DFT results

ωB97M-V//ωB97X-D3(BJ) gives gaseous Pt(NH2NH)F5 (remark: a species has a lower, rearranged form) a lowest-energy spin multiplicity of 3.